First-principles data

With GGA-PBEsol, we obtain for IrAl2Si2 [C2/m, monoclinic] a theoretical density of 6.51 g/cc, an energy above the convex hull of competing phases of 60 meV atom⁻¹ and a density of states at the Fermi level of 0.16 per eV per atom.
Calculations on La4Bi2O [I4/mmm, tetragonal] with r²SCAN+rVV10 yield a theoretical density of 7.90 g/cc, an energy above the convex hull of competing phases of 82 meV atom⁻¹, a cohesive energy of 5.16 eV atom⁻¹ and a density of states at the Fermi level of 0.64 per eV per atom.
With r²SCAN+rVV10, we obtain for LiPbHoSe3 [Pnma, orthorhombic] a theoretical density of 7.01 g/cc and an energy above the convex hull of competing phases of 74 meV atom⁻¹.
Calculations on Ga2Si2O7 [C2/c, monoclinic] with r2SCAN meta-GGA yield a theoretical density of 4.21 g/cc, an energy above the convex hull of competing phases of 27 meV atom⁻¹ and a cohesive energy of 5.74 eV atom⁻¹.
Calculations on Y3Au7Ga4 [C2/m] with r2SCAN meta-GGA yield a theoretical density of 11.76 g/cc, an energy above the convex hull of competing phases of 14 meV atom⁻¹, a cohesive energy of 4.08 eV atom⁻¹ and a density of states at the Fermi level of 0.42 per eV per atom.
Calculations on Sc4SiS2 [C2/m, monoclinic] with r2SCAN meta-GGA yield a theoretical density of 3.19 g/cc, an energy above the convex hull of competing phases of 120 meV atom⁻¹, a cohesive energy of 5.21 eV atom⁻¹ and a density of states at the Fermi level of 0.53 per eV per atom.
With r²SCAN+rVV10, we obtain for RuSb [Pnma, orthorhombic] a theoretical density of 10.11 g/cc, an energy above the convex hull of competing phases of 64 meV atom⁻¹, a cohesive energy of 4.90 eV atom⁻¹ and a density of states at the Fermi level of 0.94 per eV per atom.
With r2SCAN meta-GGA, we obtain for YTi2N3 [P-3m1, trigonal] a theoretical density of 5.71 g/cc, an energy above the convex hull of competing phases of 106 meV atom⁻¹ and a density of states at the Fermi level of 0.34 per eV per atom.
Calculations on Mg2Cd2TeSe3 [P-4m2, tetragonal] with r²SCAN+rVV10 yield a theoretical density of 4.63 g/cc, an energy above the convex hull of competing phases of 27 meV atom⁻¹ and a cohesive energy of 3.13 eV atom⁻¹.
Calculations on Hf3TiN4 [R-3m, rhombohedral] with r2SCAN meta-GGA yield a theoretical density of 11.95 g/cc, an energy above the convex hull of competing phases of 43 meV atom⁻¹, a cohesive energy of 7.25 eV atom⁻¹ and a density of states at the Fermi level of 0.32 per eV per atom.
Experiment gives LaS (Fm-3m) a density of 5.61 g/cm³ (x-ray) and a cohesive energy of 281.16 kcal/mol, or 6.0961 eV per atom. Calculations on rock-salt lanthanum monosulfide with r2SCAN meta-GGA yield a theoretical density of 5.56 g/cc, a cohesive energy of 5.88 eV atom⁻¹ and a density of states at the Fermi level of 0.586 per eV per atom.
Calculations on Dy3GaO6 [Cmc21, orthorhombic] with r2SCAN meta-GGA yield a theoretical density of 8.21 g/cc and an energy above the convex hull of competing phases of -2 meV atom⁻¹.
When RuSb2 (Pnnm) is measured, the density is 9.063 g/cm³ (loellingite, 298 K). With r2SCAN meta-GGA, we obtain for marcasite-type ruthenium diantimonide a theoretical density of 8.87 g/cc, an energy above the convex hull of competing phases of -139 meV atom⁻¹ and a cohesive energy of 4.08 eV atom⁻¹.
With r2SCAN meta-GGA, we obtain for LiVN2 [Pna21, orthorhombic] a theoretical density of 3.19 g/cc, an energy above the convex hull of competing phases of -1 meV atom⁻¹ and a cohesive energy of 4.97 eV atom⁻¹.
With r2SCAN meta-GGA, we obtain for CuCd2AlS4 [I-4, tetragonal] a theoretical density of 4.27 g/cc, an energy above the convex hull of competing phases of 7 meV atom⁻¹ and a cohesive energy of 3.56 eV atom⁻¹.
With r²SCAN+rVV10, we obtain for Cs2CdSnTe4 [I-42m, tetragonal] a theoretical density of 5.39 g/cc, an energy above the convex hull of competing phases of -26 meV atom⁻¹ and a cohesive energy of 2.87 eV atom⁻¹.